Simulation summary

slab of Si(111) whose top-layer atoms are each capped with one Br, etch step (*Si)3SiBr + HF(g) → (*Si)3SiF + HBr(g) (HF replacing Br), cell area 1.15 nm² by transition-state theory on HSE06-D3(BJ)//r2SCAN+rVV10 with a ωB97M-V cluster correction (remark: r2SCAN+rVV10 missed its lab check on barriers; a higher saddle may lie on the way) => log10 of the rate of crossing the barrier in s⁻¹ (from the gas at 1 Torr, per free site, 25 °C) -25.3, log10 of the rate of crossing the barrier in s⁻¹ (from the gas at 1 Torr, per free site, 250 °C) -13.4, log10 of the rate of crossing the barrier in s⁻¹ (from the gas at 1 Torr, per free site, 600 °C) -6.9, log10 of the rate constant of crossing the barrier in s⁻¹ (from the adsorbed state, 25 °C) -19.1
otherwise H-covered Si0.5Ge0.5(001)-2×1, strained to the lattice of Si (−2.0%), reaction SiHCl3(g) → SiHCl2* + Cl* (dissociative adsorption) at the two atoms of one dimer (bare Si and bare Si), 2.36 nm² cell by transition-state theory on ωB97M-V//r2SCAN+rVV10 (remark: r2SCAN+rVV10 missed its lab check on barriers; one random arrangement of the alloy) => log10 of the rate of crossing the barrier in s⁻¹ (from the gas at 1 Torr, per free site, 400 °C) 2.4, log10 of the rate of crossing the barrier in s⁻¹ (from the gas at 1 Torr, per free site, 600 °C) 2.2, log10 of the rate of crossing the barrier in s⁻¹ (from the gas at 1 Torr, per free site, 800 °C) 2.1, log10 of the rate of crossing the barrier in s⁻¹ (from the gas at 1 Torr, per free site, 1000 °C) 2.0, log10 of the rate constant of crossing the barrier in s⁻¹ (from the adsorbed state, 400 °C) 9.7, log10 of the rate constant of crossing the barrier in s⁻¹ (from the adsorbed state, 600 °C) 10.2
amorphous SiO2 with 1.4 free OH groups per square nanometre, ligand transfer O* + NbF5 → O-NbF4* + F*, which hands F to a top Si atom (originally bonded to 4 O), 1.45 nm² supercell by transition-state theory on r2SCAN+rVV10 (remark: not checked against measurements; a lower path may exist; one patch of a glass that a learned potential made; the site is in a strained three-membered ring; the surface is metastable, as it has a lower form) => log10 of the rate of crossing the barrier in s⁻¹ (from the gas at 1 Torr, per free site, 250 °C) -1.4, log10 of the rate of crossing the barrier in s⁻¹ (from the gas at 1 Torr, per free site, 350 °C) -1.4, log10 of the rate constant of crossing the barrier in s⁻¹ (from the adsorbed state, 150 °C) -2.1, log10 of the rate constant of crossing the barrier in s⁻¹ (from the adsorbed state, 250 °C) 0.5, log10 of the rate constant of crossing the barrier in s⁻¹ (from the adsorbed state, 350 °C) 2.2